Within r2SCAN+rVV10, the reaction MeOH → OMe* + H* (dissociative adsorption) on clean GaAs(110) (lateral cell area of 1.35 nm²) is found to have a zero-point correction to the activation barrier (from the adsorbed state) of -0.18 eV, a zero-point correction to the transition-state energy (relative to the separated reactants) of -0.13 eV, a zero-point correction to the adsorption energy before reaction of 0.06 eV and a zero-point correction to the reaction energy (from the separated reactants to the product) of -0.08 eV. Within r2SCAN+rVV10, the ligand transfer F* + GeCl4 → Cl* + GeFCl3, which hands Cl to a top Si atom (originally bonded to 3 O and 1 F) on amorphous SiO2 with 4.1 F per nm² (1.45 nm² cell) (remark: one patch of a glass that a learned potential made; the surface is metastable, as it has a lower form) is found to have a zero-point correction to the activation barrier (from the adsorbed state) of -0.02 eV, a zero-point correction to the transition-state energy (relative to the separated reactants) of 0.00 eV, a zero-point correction to the adsorption energy before reaction of 0.02 eV and a zero-point correction to the reaction energy (from the separated reactants to the separated products) of -0.01 eV. The etch step F(g) → F (on its neighbour Si), with none of the surface's bonds parted (the first reaction of F• near the Si-Si dimer bond of (*Si)2(*SiI)SiI) on Si(100)-(2×1) surface with every surface dimer terminated by one I per atom (A = 1.18 nm² per surface cell) was studied in r2SCAN+rVV10 (remark: includes the strain of a crowded layer; its electronic state is in doubt; the etchant has already bound at the start; the path was followed in a higher electronic state; the saddle may be that of another motion), where its zero-point correction to the activation barrier (from the start of the path) equals -0.04 eV. Within r2SCAN+rVV10, the reaction Ru(EtCp)2 → Ru(EtCp)* + EtCp* (dissociative adsorption) on bare Ru(0001) facet (lateral cell area of 1.01 nm²) (remark: crowded by its periodic images; the saddle covers only a later part of the step) is found to have a zero-point correction to the activation barrier (from an intermediate) of -0.03 eV and a zero-point correction to the transition-state energy (relative to the separated reactants) of -0.14 eV. The reaction O-Sn(tBu)(NMe2)2* + H2O → O-Sn(tBu)(NMe2)(OH)* + HNMe2 (co-reactant's ligand exchange; following O-H* + Sn(tBu)(NMe2)3 → O-Sn(tBu)(NMe2)2* + HNMe2; the grafted Sn is bonded to one O and one OH of the surface) on hydroxyl-terminated β-Ga2O3(010), 5.8 terminal OH and 5.8 bridging OH per nm² (lateral cell area of 1.37 nm²) was studied in r2SCAN+rVV10, where its zero-point correction to the activation barrier (from the adsorbed state) equals -0.21 eV, its zero-point correction to the transition-state energy (relative to the separated reactants) equals -0.09 eV, its zero-point correction to the adsorption energy before reaction equals 0.12 eV and its zero-point correction to the reaction energy (from the separated reactants to the separated products) equals 0.01 eV. Within r2SCAN+rVV10, the ligand transfer F* + CCl4 → Cl* + CFCl3, which hands Cl to the added Zr atom (originally bonded to 6 F) on β-ZrF4(100) bearing one additional ZrF4 unit (A = 1.54 nm² per surface cell) (remark: the saddle may be that of another motion) is found to have a zero-point correction to the activation barrier (from the adsorbed state) of 0.00 eV and a zero-point correction to the transition-state energy (relative to the separated reactants) of 0.03 eV. The ligand transfer F* + Si(CH3)3(OCH3) → OCH3* + SiF(CH3)3, which hands OCH3 to a top Zn atom (originally bonded to 4 F and 1 O) on fluorinated wurtzite ZnO(10-10), with 11.9 F per nm² (1.34 nm² cell) was studied in r2SCAN+rVV10 (remark: the surface is metastable, as it has a lower form), where its zero-point correction to the activation barrier (from the adsorbed state) equals -0.01 eV, its zero-point correction to the transition-state energy (relative to the separated reactants) equals -0.02 eV, its zero-point correction to the adsorption energy before reaction equals 0 eV and its zero-point correction to the reaction energy (from the separated reactants to the separated products) equals 0.00 eV. Within r2SCAN+rVV10, the reaction SiH2Cl2 → SiH2Cl* + Cl* (dissociative adsorption) on bare Al(111) facet (lateral cell area of 1.10 nm²) is found to have a zero-point correction to the activation barrier (from the adsorbed state) of -0.03 eV, a zero-point correction to the transition-state energy (relative to the separated reactants) of -0.06 eV, a zero-point correction to the adsorption energy before reaction of -0.03 eV and a zero-point correction to the reaction energy (from the separated reactants to the product) of -0.05 eV. The etch step *ZnF + HF(g) → *ZnF-F + H (on 1 S) (HF splitting its H-F bond; once the site has reacted with 1 HF) on bare ZnS(110) (zinc-blende phase) (A = 1.22 nm² per surface cell) was studied in r2SCAN+rVV10 (remark: the saddle covers only a later part of the step), where its zero-point correction to the activation barrier (from the adsorbed state) equals 0.00 eV and its zero-point correction to the transition-state energy (relative to the separated reactants) equals 0.05 eV. Within r2SCAN+rVV10, the reaction SiH2Cl* → SiH2* + Cl* (further dissociation; following SiH2Cl2 → SiH2Cl* + Cl*; the grafted Si is bonded to three Co of the surface) on bare Co(0001) facet (lateral cell area of 0.84 nm²) is found to have a zero-point correction to the activation barrier of 0.00 eV and a zero-point correction to the reaction energy of 0.00 eV. Within r2SCAN+rVV10, the reaction GaCH3(g) + H* → GaH(CH3)* (insertion in a surface bond) at a surface Sn atom next to Ge on hydrogen-covered germanium (001) 2×1 surface (lateral cell area of 2.56 nm²) is found to have a zero-point correction to the activation barrier (from the adsorbed state) of -0.01 eV, a zero-point correction to the transition-state energy (relative to the separated reactants) of 0.04 eV, a zero-point correction to the adsorption energy before reaction of 0.05 eV and a zero-point correction to the reaction energy (from the separated reactants to the product) of 0.09 eV. Within r2SCAN+rVV10, the etch step (*Si)3CH + H(g) → (*Si)2CH2 + *Si• (H• breaking the C-Si back bond, from the C side) on 4H-SiC(000-1) surface with each topmost C atom terminated by one H atom (0.98 nm² slab model) (remark: on the hexagonally stacked one of this polytype's two terraces) is found to have a zero-point correction to the activation barrier (from the adsorbed state) of 0.02 eV, a zero-point correction to the transition-state energy (relative to the separated reactants) of 0.05 eV, a zero-point correction to the adsorption energy before reaction of 0.02 eV and a zero-point correction to the reaction energy (from the separated reactants to the product) of 0.27 eV. The reaction O-Y(C5H5)2* + H2O → O-Y(C5H5)(OH)* + CpH (co-reactant's ligand exchange; following O-H* + YCp3 → O-Y(C5H5)2* + CpH; the grafted Y is bonded to one O and one OH of the surface) on hydroxylated bixbyite Y2O3(111) surface with a bridging OH density of 3.1 nm⁻² (lateral cell area of 1.94 nm²) was studied in r2SCAN+rVV10, where its zero-point correction to the activation barrier (from the adsorbed state) equals -0.14 eV, its zero-point correction to the transition-state energy (relative to the separated reactants) equals -0.06 eV, its zero-point correction to the adsorption energy before reaction equals 0.08 eV and its zero-point correction to the reaction energy (from the separated reactants to the separated products) equals 0.00 eV. The etch step *NH2 + *NH → *N + NH3(g) (NH3 forming from NH2 and a neighbouring NH; once the site has reacted with 3 HCl) on clean ZrN(100) (A = 1.36 nm² per surface cell) was studied in r2SCAN+rVV10 (remark: its electronic state is in doubt; the initial surface may have a lower form; the saddle covers only a later part of the step), where its zero-point correction to the activation barrier equals -0.13 eV. Within r2SCAN+rVV10, the reaction Ga(C2H5)3(g) + NH2* → NH(Ga(C2H5)2)* + C2H6(g) (exchange with a surface group; the two bonds swap partners) at a surface In atom on otherwise adsorbate-free InN(10-10) surface (H on an adjacent N, 1.61 nm² surface cell) (remark: other bonds change too; the surface rearranged as it relaxed) is found to have a zero-point correction to the activation barrier (from an intermediate) of -0.16 eV, a zero-point correction to the transition-state energy (relative to the separated reactants) of -0.15 eV and a zero-point correction to the reaction energy (from the separated reactants to the separated products) of -0.05 eV. The etch step H2O2(g) → H2O (near the surface, with no covalent bond to it) + O (on the site's neighbour Si and a further Si), with the surface's Si-Si parted (the first reaction of H2O2 near the Ge-Si back bond of (*Ge)(*Si)(*SiH)GeH) on Si0.5Ge0.5(100)-(2×1), with one H on each dimer atom (near the site: one Si that starts bonded to Si at 2.34, Si at 2.36, Si at 2.39 and Ge at 2.40 Å, 1.22 nm² cell) was studied in r2SCAN+rVV10 (remark: one random arrangement of the alloy), where its zero-point correction to the activation barrier (from the adsorbed state) equals -0.05 eV, its zero-point correction to the transition-state energy (relative to the separated reactants) equals -0.02 eV, its zero-point correction to the adsorption energy before reaction equals 0.03 eV and its zero-point correction to the reaction energy (from the separated reactants to the product) equals 0.05 eV. The ligand transfer F* + BCl3 → Cl* + BFCl2, which hands Cl to a top Sc atom (originally bonded to 5 F; already with 2 Cl in place of as many F) on fivefold site of ScF3(100) (A = 1.62 nm² per surface cell) was studied in r2SCAN+rVV10 (remark: other bonds change too; the saddle covers only a later part of the step), where its zero-point correction to the activation barrier (from the adsorbed state) equals -0.01 eV and its zero-point correction to the transition-state energy (relative to the separated reactants) equals 0.03 eV. Within r2SCAN+rVV10, the reaction OH* + MeSO3H → O3SMe* + H2O (surface group's replacement) on hydroxylated anatase TiO2(001), OH_t density = 4.7 nm⁻² (t = terminal) (lateral cell area of 1.28 nm²) (remark: the saddle covers only a later part of the step) is found to have a zero-point correction to the activation barrier (from the start of the path) of 0.00 eV and a zero-point correction to the transition-state energy (relative to the separated reactants) of 0.09 eV. The reaction SbH3(g) → SbH2* + H* (dissociative adsorption; SbH2 goes to the Ga atom and H to the P atom) at two bonded surface atoms (bare Ga and bare P) on pristine GaP(110) (lateral cell size 1.25 nm²) was studied in r2SCAN+rVV10, where its zero-point correction to the activation barrier (from the adsorbed state) equals -0.09 eV, its zero-point correction to the transition-state energy (relative to the separated reactants) equals -0.03 eV, its zero-point correction to the adsorption energy before reaction equals 0.06 eV and its zero-point correction to the reaction energy (from the separated reactants to the product) equals 0.07 eV. The reaction O-H* + AlMe3 → O-AlMe2* + CH4 (first ligand exchange) on chlorinated α-Al2O3(0001) with 5.1 terminal Cl and 5.1 bridging OH per nm² (lateral cell size 1.37 nm²) was studied in r2SCAN+rVV10, where its zero-point correction to the activation barrier (from the adsorbed state) equals -0.01 eV, its zero-point correction to the transition-state energy (relative to the separated reactants) equals -0.01 eV, its zero-point correction to the adsorption energy before reaction equals -0.01 eV and its zero-point correction to the reaction energy (from the separated reactants to the separated products) equals -0.06 eV. The reaction N-W(NtBu)2(NMe2)* + N2H4 → N-W(NtBu)2(NHNH2)* + HNMe2 (co-reactant's ligand exchange; following N-H* + W(NtBu)2(NMe2)2 → N-W(NtBu)2(NMe2)* + HNMe2; the grafted W is bonded to one NH of the surface) on β-phase Si3N4(0001) at coverages of 6.0 NH2 nm⁻² and 6.0 NH nm⁻² (lateral cell size 1.50 nm²) was studied in r2SCAN+rVV10, where its zero-point correction to the activation barrier (from the adsorbed state) equals -0.13 eV, its zero-point correction to the transition-state energy (relative to the separated reactants) equals -0.11 eV, its zero-point correction to the adsorption energy before reaction equals 0.01 eV and its zero-point correction to the reaction energy (from the separated reactants to the separated products) equals 0.02 eV. The reaction O-H* + O-SiCl3* → (O)2SiCl2* + HCl (later ligand exchange; following O-H* + SiCl4 → O-SiCl3* + HCl; the grafted Si is bonded to two O of the surface) on monoclinic HfO2(-111) bearing 2.3 terminal OH and 2.3 bridging OH per nm² (hydroxylated) (lateral cell size 1.31 nm²) was studied in r2SCAN+rVV10 (remark: other bonds change too; the saddle may be that of another motion), where its zero-point correction to the activation barrier (from an intermediate) equals -0.10 eV. The reaction GaCl(g) + H* → GaHCl* (insertion in a surface bond) at a surface N atom on AlN(000-1) covered with H (3/4 of top-layer atoms capped by H, 1.00 nm² supercell) was studied in r2SCAN+rVV10, where its zero-point correction to the activation barrier (from the adsorbed state) equals -0.16 eV, its zero-point correction to the transition-state energy (relative to the separated reactants) equals -0.14 eV, its zero-point correction to the adsorption energy before reaction equals 0.02 eV and its zero-point correction to the reaction energy (from the separated reactants to the product) equals -0.07 eV. Within r2SCAN+rVV10, the reaction O-GaCl2* + H2O → O-GaCl(OH)* + HCl (co-reactant's ligand exchange; following O-H* + GaCl3 → O-GaCl2* + HCl; the grafted Ga is bonded to one O and one OH of the surface) on rutile SnO2(110), hydroxylated with 4.7 terminal OH/nm² and 4.7 bridging OH/nm² (lateral cell area of 1.29 nm²) (remark: sensitive to the slab's thickness) is found to have a zero-point correction to the activation barrier (from the adsorbed state) of -0.13 eV, a zero-point correction to the transition-state energy (relative to the separated reactants) of -0.04 eV, a zero-point correction to the adsorption energy before reaction of 0.09 eV and a zero-point correction to the reaction energy (from the separated reactants to the separated products) of -0.04 eV. Within r2SCAN+rVV10, the reaction F* + BF2* → BF3 (ligand's removal by a reducing agent's fragment; following BF3 → BF2* + F*; the grafted B is bonded to one Pt of the surface) on bare Pt(111) facet (lateral cell area of 1.07 nm²) (remark: its electronic state is in doubt; the saddle may be that of another motion) is found to have a zero-point correction to the activation barrier of -0.01 eV. The etch step (*C)3CF + F(g) → (*C)2CF2 + *C• (F• breaking the C-C back bond) on F-terminated diamond(111) with one F per top C atom (A = 0.88 nm² per surface cell) was studied in r2SCAN+rVV10, where its zero-point correction to the activation barrier (from the adsorbed state) equals -0.03 eV, its zero-point correction to the transition-state energy (relative to the separated reactants) equals -0.02 eV and its zero-point correction to the adsorption energy before reaction equals 0.01 eV. The etch step *Ga + *NH + HF(g) + H2O(g) → *Ga-F + *NH-H + H2O(g) (HF splitting its H-F bond over Ga and NH, with H2O as the proton's relay) on (10-10) surface of GaN with one NH2 bonded to each outermost gallium atom and one H to each outermost nitrogen atom (0.99 nm² slab model) was studied in r2SCAN+rVV10, where its zero-point correction to the activation barrier (from the adsorbed state) equals 0.01 eV, its zero-point correction to the transition-state energy (relative to the separated reactants) equals 0.18 eV, its zero-point correction to the co-adsorption energy of both molecules before reaction equals 0.17 eV and its zero-point correction to the reaction energy (from the separated reactants to the separated products) equals 0.11 eV.